Calculated properties

We ran LAK on r2SCAN geometries on an O vacancy (charge +1; the missing O was bonded to 2 In and 2 Zn; nearest metals Zn at 1.9 Å, In at 2.2 Å, In at 2.3 Å, Zn at 2.5 Å and Zn at 3.2 Å) in a-InGaZnO4 obtained at a quenching rate of 270 K ps⁻¹ (remark: not checked against measurements; a learned potential made the glass; this form is never the stable one in HSE06) and found that its standard deviation of the whole ESR pattern from In, Ga and H hyperfine splittings is 148.8 mT, its standard deviation of the whole ESR pattern from In, Ga and H hyperfine splittings (without the nucleus that adds most) is 25.4 mT and its participation ratio of the spin (as a share of a cell of about 170 atoms) is 0.086.